Simulation summary

SCAN+rVV10 gives L12 Pd3V (ε_biax = +2.4% in the (111) plane, all other strains zero) (remark: not the ground state) a magnetic moment per atom of 0.33 μB per atom. OFR2 predicts that PtVHfS6 (P3m1) has a magnetic moment per atom of 0.12 μB per atom.